formula  space group  system  theory  remark  result
wurtzite GaN  P63mc, #186  Li–Sn defect pair (Li(Ga)–Sn(Ga)), charge -1, Cs symmetry, local vibrational mode: the 3rd highest of 9, mostly of atoms other than the defect's Li  RPBE at r2SCAN's lattice  may lie within the host's longitudinal optical band  harmonic wavenumber 736 cm-1
hydroxylated (-111) face of monoclinic-phase HfO2 with singly coordinated OH at 2.3 nm⁻² and bridging OH at 2.3 nm⁻²  -  band of the rock of CH3 bonded to C (mixed with the twist of CH2 bonded to C and S; rock of CH2 bonded to C and S; one mode per cell) at the reacting site after the step OH* + EtSH → SEt* + H2O, cell covering 1.3 square nanometres  r2SCAN+rVV10  such values missed their lab check in r2SCAN+rVV10; the product may have lower forms  harmonic wavenumber 1044 cm-1; harmonic wavenumber with D in place of H 790 cm-1
zinc-blende ZnSe  F-43m, #216  Al–Li defect pair (Al(Zn)–Li(Zn)), charge 0, Cs symmetry, local vibrational mode: the 3rd highest of 6, shared by the defect's Al and Li  HSE06 at r2SCAN's lattice  -  harmonic wavenumber (64-site cell, one k-point) 380 cm-1
bixbyite In2O3  Ia-3  Al on In's site next to N on O's site, charge +2, C1 symmetry, local vibrational mode: the 2nd highest of 3 found about its light atoms, shared by the defect's Al and N  RPBE at r2SCAN's lattice  its lab check passed, but had no case like this  harmonic wavenumber 669 cm-1
α-cristobalite SiO2(101) with 4.9 single silanols per nm²  -  band of the bend of OH bonded to Si (mixed with the Si-O stretch of OH bonded to Si; motion of the slab's own bonds; 2 modes per cell) at the reacting site before the step O-H* + SiMe2(NMe2)2 → O-SiMe(NMe2)2* + CH4, 1.6 nm² cell  PBEsol  such values missed their lab check in r2SCAN+rVV10  harmonic wavenumber (intensity-weighted mean) 991 cm-1
Si0.5Ge0.5(100) dimer row with OH on Si and H on Ge in every dimer, alternating side to side  -  band of the O-H stretch of OH bonded to Si (one mode per cell) at the reacting site after the step O-H* + Hf(NMe2)4 → O-Hf(NMe2)3* + HNMe2, cell covering 1.2 square nanometres  rev-vdW-DF2  one random arrangement of the alloy; the product may have lower forms  harmonic wavenumber 3658 cm-1
quartz-type GeO2  -  N–N defect pair (N(O)–N(O)), charge +1, C1 symmetry, local vibrational mode: the 2nd highest of 5, in a phonon gap  r²SCAN  its lab check passed, but had no case like this  harmonic wavenumber 808 cm-1; harmonic wavenumber (¹⁵N in place of ¹⁴N at both of the defect's N) 799 cm-1; harmonic wavenumber (¹⁸O in place of ¹⁶O at a nearby O) 801 cm-1
Ge(100)-(2×1) with the dangling bond of each dimer atom saturated by H  -  band of the symmetric N-C stretch of CH3 bonded to N (one mode per cell) at the reacting site after the step Ge-H* + SiMe3(NMe2) → Ge-NMe2* + SiHMe3, cell covering 1.3 square nanometres  r2SCAN+rVV10  the product may have lower forms  harmonic wavenumber 951 cm-1; harmonic wavenumber with D in place of H 825 cm-1